gamma′-Fe$_{4}$C (Pm$\bar{3}$m)
functional: AM05
net magnetic moment: 1.61 μB per atom

CrSiO4 (Cmmm)
functional: DFT (PBEsol)
net magnetic moment: 0.33 μB per atom